First-principles data

* Sr4IrAg3 (R-3m): r²SCAN near-Fermi-level density of states (DOS, window half-width ≈ 0.2 eV) 0.519 states/eV per atom, Voigt–Reuss–Hill shear modulus 16.84 GPa, aggregate Young's modulus Y (VRH) 44.07 GPa, elastic stiffness constant C11 59.59 GPa, elastic stiffness constant C12 30.33 GPa, elastic stiffness constant C13 23.93 GPa
* tetragonal Al₈W (I4/mmm), +2% (001) biaxial strain, out-of-plane dimension fixed: LDA near-Fermi-level density of states (DOS, window half-width ≈ 0.2 eV) 0.486 states/eV per atom, energy relative to the unstrained structure 8.961 meV per atom, direction-averaged in-plane stress σip (positive for tension) 4.373 GPa
* V2MoTe6 (C2/m), +1.5% uniaxial strain along [100]: r²SCAN+D3(BJ) near-Fermi-level density of states (DOS, window half-width ≈ 0.2 eV) 0.347 states/eV per atom
* trigonal Ga₂B₂N₃Sb (P3m1): rev-vdW-DF2 near-Fermi-level density of states (DOS, window half-width ≈ 0.2 eV) 0.176 states/eV per atom